formula; space group; system; functional; remark; result
a-InGaZnO₄ at a low density of 5.53 g/cm³; -; "O atom (bonded to 2 In and 1 Zn; 3.30 Å from the defect) at an O vacancy holding one H (charge -1; as H on metal; the missing O was bonded to 3 In and 1 Ga; nearest metals Ga at 2.0 Å, In at 2.2 Å, In at 2.3 Å, In at 2.7 Å and In at 3.0 Å)"; r2SCAN; "such values missed their lab check; a learned potential made the glass; metals trap two of the electrons, and in HSE06 such forms are almost never as stable as charge +1"; "NQCC C_Q for ¹⁷O 4.44 MHz; η_Q 0.73"
the gas-phase reaction Zn(iBu)2 → ZnH(iBu) + Me2C=CH2; -; -; PBE0-D3(BJ); not checked against measurements; "reaction enthalpy ΔH_r at T = 298 K 98.8 kJ/mol; reaction entropy at 298 K and 1 bar 176 J/(mol K)"
zinc-blende GaP; F-43m; interstitial H, charge 0, spin 1/2, about C3v symmetry, nucleus: Ga with 4 P at 2.36 Å, 3.87 Å from the atom with the most spin, mean of 3 alike; r2SCAN on HSE06 geometries; this charge is never the stable one; spin density integrated over the atom's Voronoi cell 0.014 electrons
Si in place of one Co atom 3.8 Å below the Si-terminated CoSi2(111) surface; -; -; RPBE on rescaled rev-vdW-DF2 geometries; "the same calculation in rev-vdW-DF2 missed its lab check on pure metals; the thin clean slab is slightly more stable with its upper planes slid"; energy to replace one cobalt atom with silicon, using solid silicon and ferromagnetic solid cobalt as reservoirs 1.76 eV
diamond cubic Si; Fd-3m; Ge on Si's site next to interstitial Si, charge +1, spin 1/2, about Cs symmetry, nucleus: Si with 3 Si at 2.37 to 2.39 Å and 1 Ge at 2.42 Å, 2.8 Å from the atom with the most spin; HSE06; this charge is never the stable one; "spin density integrated over the atom's Voronoi cell 0.013 electrons; N_s↑ − N_s↓ in the atom's PAW sphere 0.009 electrons; integrated p spin density inside the atomic PAW sphere -0.001 electrons; d-orbital spin population in the atom's PAW sphere 0.001 electrons"
interstitial O in amorphous In-Ga-Zn oxide (In:Ga:Zn = 3:1:2); -; at a site where it rests at charge 0 as a peroxide ion, with O bonded to Zn at 2.16 Å, In at 2.21 Å, In at 2.40 Å, and O bonded to In at 2.12 Å, In at 2.25 Å, Fermi level at the conduction band minimum, against ½O2; HISS; "a learned potential made the glass; not checked against measurements, and a related check on crystals missed; one site in one model; includes a lasting rearrangement of the glass"; formation energy at charge -2 -2.13 eV
Ta(CH₃)₃Cl₂* + H* → Ta(CH₃)₃Cl* + HCl* on Al-terminated Al₃Ta(110); -; -; RPBE//rev-vdW-DF2; "an adsorbed state has a lower form, perhaps behind a barrier; only an estimate, as no saddle converged"; activation energy relative to the separately adsorbed reactants 1.07 eV
OH-terminated amorphous HfO₂ (6.7 OH nm⁻²); -; "reaction C6H6N* + H* → aniline at a full inhibitor layer of aniline (bound by aniline + OH* → C6H6N* + H2O; 4.2 per nm²), cell footprint 1.19 nm²"; rev-vdW-DF2//r2SCAN+rVV10; "r2SCAN+rVV10 missed its lab check on layers' densities and losses; one patch of a glass that a learned potential made; other bonds change too"; "reaction energy to the separated products 0.84 eV; by-product desorption energy 1.27 eV"